Sn on Ga's site with added F near the interface of amorphous SiO2 on amorphous InGaZnO4 (model 2), 2.5 Å into the amorphous InGaZnO4 from interface 1
functional: HSE06
remark: one site in one model; includes a wider rearrangement of the stack; its depth differs with its charge; not checked against measurements
binding energy relative to interstitial F 7.0 Å into amorphous InGaZnO4, bound positive, Fermi level at the amorphous InGaZnO4 valence band edge: -1.72 eV